DFT results

| formula | space group | case | functional | remark | result |
|---|---|---|---|---|---|
| Sr2Cd2P3 | #12 | - | HSE06 | - | lattice constant a 16.25 Å; lattice constant b 4.350 Å; lattice constant c 12.09 Å; density 4.769 g/cm³; mean distance to the nearest neighbour 2.696 Å; β of the conventional cell 126.5 ° |
| V3Mo4 | R-3 | W substituting for Mo (next to 2 Mo and 6 V), 1 in 16 | r²SCAN | - | lattice constant a 11.50 Å; lattice constant c 5.323 Å; mean distance from the doped site to its 8 nearest neighbours 2.672 Å; change in volume per atom 0.075 % |
| Co2B | #140 | F_{B} defect, 1 in every 8 substituted | r²SCAN | - | lattice constant a 5.019 Å; lattice constant c 4.235 Å; mean distance from the doped site to its 10 nearest neighbours 2.253 Å; change in volume per atom 3.404 % |
| LaNiCu2 | #2 | - | r²SCAN | - | lattice constant a 4.816 Å; lattice constant b 5.233 Å; lattice constant c 6.554 Å; density 7.910 g/cm³; mean distance to the nearest neighbour 2.572 Å; shortest distance between two atoms 2.398 Å |
| TaMn3 | #156 | Mo_{Ta} defect (next to 13 Mn and 3 Ta), 1 in every 9 substituted | GGA-PBEsol | not the ground state; doubtful | lattice constant a 4.687 Å; lattice constant c 7.718 Å; mean distance from the doped site to its 16 nearest neighbours 2.778 Å; change in volume per atom -0.495 % |
| stannite Cu2CdSiTe4 | - | Pt_{Cd} defect, 1 in every 4 substituted | r²SCAN | - | lattice constant a 6.106 Å; lattice constant c 11.80 Å; mean distance from the doped site to its 4 nearest neighbours 2.631 Å; change in volume per atom -1.849 % |
| Ca8Pt5Au | #82 | Sc_{Ca} defect (3-fold site), 1 in every 16 substituted | r²SCAN | - | lattice constant a 8.755 Å; lattice constant c 8.736 Å; mean distance from the doped site to its 3 nearest neighbours 2.685 Å; change in volume per atom -0.898 % |
| Rb2CrH5 | #123 | Co_{Cr} defect, 1 in every 4 substituted | HSE06 | not the ground state | lattice constant a 6.252 Å; lattice constant c 3.617 Å; mean distance from the doped site to its 6 nearest neighbours 1.595 Å; change in volume per atom -2.844 % |
| Ti4CoCu3 | #107 | - | r²SCAN | - | lattice constant a 4.314 Å; lattice constant c 11.90 Å |
| Au5Ag4Al | P4/mmm | Pb substituting for Al, 1 in 4 | r²SCAN | - | lattice constant a 3.013 Å; lattice constant c 19.31 Å; mean distance from the doped site to its 12 nearest neighbours 2.936 Å; change in volume per atom 2.463 % |
| SrPd4Si | #51 | - | r²SCAN | - | lattice constant a 7.870 Å; lattice constant b 3.840 Å; lattice constant c 7.152 Å |
| MgRh6Si4 | #187 | - | r²SCAN | - | lattice constant a 6.987 Å; lattice constant c 3.649 Å |